First-principles data

- alpha-Al2O3 (R-3c), Ga on Al's site next to a vacancy of Al, charge -1, spin 1, about C1 symmetry, nucleus: Al with 6 O at 1.83 to 1.96 Å, 8.25 Å from the atom with the most spin: DD-PBE0 on HSE06 geometries (remark: the isotropic part lacks core polarization) isotropic ²⁷Al hyperfine coupling a -12.6 MHz, axial ²⁷Al hyperfine coupling b (A∥ = a + 2b) 0.67 MHz
- w-aluminum nitride, hydrogen–zirconium complex (H_i–Zr_Al), charge -1, spin 1/2, about Cs symmetry, nucleus: Al with 4 N at 1.85 to 1.91 Å, 3.06 Å from the atom with the most spin: DD-PBE0 on HSE06 geometries (remark: the isotropic part lacks core polarization) isotropic ²⁷Al hyperfine coupling a 27.3 MHz, axial ²⁷Al hyperfine coupling b (A∥ = a + 2b) 0.49 MHz